We ran r2SCAN ΔSCF on HSE06 geometries on the mean line of the regular N atoms inside the amorphous Si3N4 in a stack of Si$_3$N$_4$ on polar Al$_{0.25}$Ga$_{0.75}$N surfaces (remark: one small model of the interface; includes this model's interface dipole) and found that its N 1s binding energy shift relative to the average inside the Al$_{0.25}$Ga$_{0.75}$N layer is 0.19 eV.
We ran transition-state theory on ωB97M-V//r2SCAN+rVV10 on the etch step (*Si)2Si(OH)2 + HF(g) → (*Si)SiF(OH)2 + *SiH (HF breaking the Si-Si back bond; once the site has reacted with 1 H2O) on Si(100)-(2×1) surface with every surface dimer terminated by one H per atom (surface unit cell of 1.18 nm²) (remark: r2SCAN+rVV10 missed its lab check on barriers) and found that its log10 of the gas-surface reaction rate per open site in s⁻¹ at 1 Torr and 25 °C, gas phase as the initial state is -17.2, its log10 of the gas-surface reaction rate per open site in s⁻¹ at 1 Torr and 250 °C, gas phase as the initial state is -8.8, its log10 of the gas-surface reaction rate per open site in s⁻¹ at 1 Torr and 600 °C, gas phase as the initial state is -4.2, its log10 of the rate constant (s⁻¹) from the adsorbed state at 25 °C is -13.3, its log10 of the rate constant (s⁻¹) from the adsorbed state at 250 °C is -2.3 and its log10 of the rate constant (s⁻¹) from the adsorbed state at 600 °C is 3.7.
We ran a collision-limit estimate on CCSD(T)//PBE0-D3(BJ) on the gas-phase reaction W(iPr)Cl5 → WCl5 + iPr (remark: not checked against measurements; spin-orbit coupling is treated only roughly) and found that its maximum possible log10 k∞ at 200 °C, k∞ in s⁻¹ is 10.0, its maximum possible log10 k∞ at 300 °C, k∞ in s⁻¹ is 11.7 and its maximum possible log10 k∞ at 400 °C, k∞ in s⁻¹ is 12.8.
We ran r2SCAN meta-GGA on an O atom (bonded to 2 Ga and 1 Zn; 3.17 Å from the defect) at interstitial H (charge -1; as a hydroxyl; nearest metals Ga at 2.5 Å, Ga at 2.6 Å, Ga at 2.6 Å, In at 2.7 Å and Ga at 3.4 Å) in a-In–Ga–Zn–O with cation ratio In:Ga:Zn = 1:2:1 (remark: not checked against measurements; a learned potential made the glass; metals trap two of the electrons, and in HSE06 such forms are almost never as stable as charge +1; includes a lasting rearrangement of the glass; without the cell's charged background, about 0.2 eV higher per unit of positive charge; with the core hole its sign may differ) and found that its initial-state oxygen 1s core-electron binding energy minus its mean value in the film without defects is 0.26 eV and its initial-state O 1s core-level binding energy shift relative to the same atom in the defect-free structure is 0.19 eV.
When a vacancy on the silicon sublattice in tetragonal LaSi$_2$ (lanthanum disilicide) [I4$_1$/amd, no. 141] is calculated with RPBE + dilute-defect thermodynamics (remark: not checked against measurements), the effective energy of formation of the defect at low temperature, stoichiometric crystal is 0.75 eV.
When the wet-etch step in which aqueous OH⁻ breaks the Si-Ge bond of the SiGe cluster model SiHF$_2$-GeH$_3$ (microsolvated by 3 extra waters, 1 mol/L etchant, associative route) is calculated with ωB97M-V/SMD//B3LYP-D4 (remark: this method missed its lab check; the change with temperature is unreliable; rough, as its top isn't a saddle; ωB97M-V's barriers for Ge and SiGe are far above those from measured etch rates), the activation free energy at 80 °C (largest rise from the reactants or any earlier minimum) is 47.7 kJ/mol and the log10 of the Eyring rate constant per bond (s⁻¹) at 80 °C and 1 M etchant is 5.8.
When polar orthorhombic (Pca21) Hf0.5Zr0.5O2 with Ti on 6.25% of the cation sites (stress-free, one quasi-random Hf15Zr15Ti2O64 cell) is calculated with r2SCAN+rVV10, the mean BEC of Ti is 5.23 e, the mean BEC of Hf is 5.27 e, the mean BEC of Zr is 5.35 e and the mean BEC of O is -2.65 e.
When the gas-phase dissociative electron attachment e⁻ + W(C6H6) → W⁻ + C6H6 is calculated with PBE0-D3(BJ)//ωB97X-D3(BJ) (remark: not checked against measurements; a ground state's spin is unsure), the thermodynamic energy threshold E$_{thr}$ at 0 K is 1.18 eV.
When the reaction CHNH2* → NH2* + CH* on N/Ti-terminated TiN(100) is calculated with harmonic transition-state theory on RPBE//rev-vdW-DF2, the decadic logarithm of the forward rate coefficient in s⁻¹ at 200 °C is 4.7, the decadic logarithm of the forward rate coefficient in s⁻¹ at 300 °C is 6.3, the decadic logarithm of the forward rate coefficient in s⁻¹ at 400 °C is 7.5 and the 300 °C reverse rate constant per site at unit coverages, log10(k/s⁻¹) is 5.0.
We ran PBEsol on r2SCAN geometries on the I2 stacking fault on (0001) in a random wurtzite Zn0.833Cd0.167O alloy (without solute segregation) (remark: the same calculation in r2SCAN missed its lab check) and found that its stacking fault energy is 56.6 mJ/m².
When one W atom on free-standing pristine hexagonal bilayer SiO2 is calculated with HSE06+rVV10 on r2SCAN+rVV10 geometries (remark: the same calculation in r2SCAN+rVV10 missed its lab check; the top is a crossing of two electronic states), the saddle-point energy for passing through, measured from the free-atom limit is 1.19 eV.
When (1-ethyl-1,4-cyclohexadiene)(ethylbenzene)ruthenium adsorbed on clean W(110) (1.13 nm² surface unit cell) is calculated with optB88-vdW//r2SCAN+rVV10 (remark: not checked against measurements; crowded by its periodic images; the adsorbed molecule has a nearly broken bond), the ΔE$_{ads}$ for the molecularly adsorbed state (negative = stable) is -4.53 eV.
We ran rev-vdW-DF2//r2SCAN+rVV10 on MoO2Cl2 adsorbed on a full inhibitor layer of C6H6 (bound by C6H6 → C6H5* + ½ H2; 2.6 per nm²) on clean Mo(110) (1.54 nm² surface unit cell) (remark: not checked against measurements; it binds more strongly between the inhibitors) and found that its ΔE$_{ads}$ for the molecularly adsorbed state (negative = stable) is -1.34 eV.
When a C atom (in CH3; bonded to 3 H, and to 3 Ru of the surface) of reacted SiMe3(NHSiMe3) (split into C5H16NSi2 (on Ru) and CH3 (on Ru)) on clean Ru(0001) (0.99 nm⁻² coverage) is calculated with r2SCAN ΔSCF on r2SCAN+rVV10 geometries (remark: not checked against measurements; other products may be lower), the core-level C 1s binding-energy shift (relative to C bonded to 3 H and Si in gaseous SiMe3(NHSiMe3), after adding the adsorbate-free surface's work function) is -0.06 eV, the initial-state part of the C 1s shift (relative to C bonded to 3 H and Si in gaseous SiMe3(NHSiMe3), after adding the adsorbate-free surface's work function) is 3.27 eV and the final-state (screening) part of the C 1s shift (relative to C bonded to 3 H and Si in gaseous SiMe3(NHSiMe3), after adding the adsorbate-free surface's work function) is -3.33 eV.
When tetrakis(dimethylamido)hafnium adsorbed on a full inhibitor layer of dichlorodimethylsilane (bound by SiMe2Cl2 + H* → SiC2H6Cl* + HCl; 2.6 per nm²) on amorphous Si3N4 with 4.3 NH2 and 4.3 NH per nm² (1.16 nm² cell, gas at 10 Pa) is calculated with transition-state theory on rev-vdW-DF2//r2SCAN+rVV10 (remark: not checked against measurements; one patch of a glass that a learned potential made; the slab has a lower form; with estimated vibrations), the log10 of the equilibrium fractional coverage of the molecular (non-dissociated) precursor state at 250 °C, ignoring its reactions is -9.6.
We ran r2SCAN+rVV10 on a surface Ir atom (bonded to 9 Ir, and to Cl of the adsorbate; level with the adsorbate-free surface's top heavy atom; one of 6 alike) beside reacted SOCl2 (split into OS (on Ir) and 2 × Cl (on Ir)) on clean Ir(111) (0.98 nm⁻² coverage) (remark: other products may be lower) and found that its minimum Ir–Ir bond length is 2.65 Å, its longest Ir–Ir bond is 2.76 Å and its length of the Ir-Cl bond to the adsorbed species is 2.46 Å.
We ran HSE06 (relaxed in HSE06) + transition-state theory with r2SCAN prefactors on oxygen vacancy (V_O) in a-Ga$_2$O$_3$ (structure 7, 180 atoms per cell) (remark: a learned potential made the glass; not checked against measurements; corrected for the glass's own relaxation) and found that its activation energy E$_a$ for diffusion of the defect with charge +2 between 100 and 400 °C is 1.54 eV and its log10 of the diffusion pre-exponential factor D$_0$ in cm²/s, charge state +2, 100 to 400 °C is -1.1.
We ran r2SCAN meta-GGA on an In atom (with a share of the trapped electrons; neighbours O at 2.12, 2.13, 2.17, 2.23 and 2.28 Å; nearest metal Zn at 2.82 Å; 2.1 Å from the defect) at an O vacancy (charge 0; the missing O was bonded to 3 In and 1 Zn; nearest metals Zn at 1.9 Å, In at 2.1 Å, In at 2.2 Å, In at 2.7 Å and Zn at 3.3 Å) in In-Zn-O in the amorphous phase (In:Zn at. ratio 1:1) (remark: not checked against measurements; a learned potential made the glass; the structure isn't a minimum in HSE06; it may ionize in a larger cell; with the core hole its sign may differ) and found that its initial-state indium 1s core-electron binding energy minus its mean value in the film without defects is 0.34 eV and its initial-state In 1s core-level binding energy shift relative to the same atom in the defect-free structure is 0.29 eV.
We ran r2SCAN+rVV10 on the etch step CH3Cl(g) → CH3 (on 1 O) + Cl (on 1 Sn) (CH3Cl breaking its C-Cl bond) on bare rutile SnO2(110) (1.29 nm² cell) (remark: sensitive to the slab's thickness) and found that its scissile Cl–C bond length in the transition structure is 2.28 Å and its lower limit on the imaginary-mode frequency ν$_i$ at the saddle point is 524 1/cm.
When antipolar orthorhombic ZrO$_2$ (Pbca) with 3.12% of the cations replaced by La and 1.56% of the anions by F (zero external stress, random alloy modelled by one Zr$_{31}$LaO$_{63}$F SQS) is calculated with r2SCAN+rVV10, the average effective coordination number of La is 6.9, the average first-shell bond length of La is 2.366 Å, the average effective coordination number of Zr is 6.8, the average first-shell bond length of Zr is 2.151 Å, the average effective coordination number of O is 3.4 and the average first-shell bond length of O is 2.151 Å.
We ran r2SCAN+rVV10 on B1-phase GaN with Ge occupying 12.5% of the cation sites and 4.17% of the cation sites vacant for charge compensation (zero external stress, random alloy modelled by one Ga$_{40}$Ge$_6$N$_{48}$ SQS) (remark: not checked against measurements) and found that its a-axis lattice parameter is 4.210 Å.
When the reaction SiH4(g) → SiH3* + H* (dissociative adsorption) at the two atoms of one dimer (bare Ge and bare Ge) on clean Si(001)-2x1 surface whose first and second atomic layers are Ge (surface cell area 2.36 nm²) is calculated with transition-state theory on rev-vdW-DF2//r2SCAN+rVV10 (remark: r2SCAN+rVV10 missed its lab check on barriers), the common logarithm of the barrier-crossing frequency per free site, in s⁻¹, from the gas at 1 Torr and 400 °C is -0.7, the common logarithm of the barrier-crossing frequency per free site, in s⁻¹, from the gas at 1 Torr and 600 °C is 0.2, the common logarithm of the barrier-crossing frequency per free site, in s⁻¹, from the gas at 1 Torr and 800 °C is 0.9, the common logarithm of the barrier-crossing frequency per free site, in s⁻¹, from the gas at 1 Torr and 1000 °C is 1.4, the log10 of the rate constant in s⁻¹ from the adsorbed state at 400 °C is 6.5 and the log10 of the rate constant in s⁻¹ from the adsorbed state at 600 °C is 7.7.
When CH3CH2C adsorbed on Sc/Si-terminated ScSi(010) (axes c < a < b) is calculated with rev-vdW-DF2 (remark: the program warned about an electronic state), the net Bader charge of the adsorbate is -1.72 e, the adsorbate-induced work function change, one adsorbate per 1.16 nm² is 0.01 eV and the maximum harmonic vibrational wavenumber of the adsorbate is 2994 1/cm.
We ran r2SCAN+rVV10 on bis(ethylcyclopentadienyl)ruthenium adsorbed on a full inhibitor layer of 3-hexyne (bound by hexyne + H* → C6H11*; 3.0 per nm²) on hydroxylated monoclinic ZrO$_2$($\bar{1}$11) with 4.5 bridging OH nm⁻² (1.33 nm² surface unit cell) and found that its shortest C–H distance between the molecule and an inhibitor (C in the molecule, H in the inhibitor) is 2.56 Å, its h(Ru) of the precursor above the uppermost heavy atom of the unperturbed layer is 3.4 Å and its Bader net charge of the adsorbate is 0.01 e.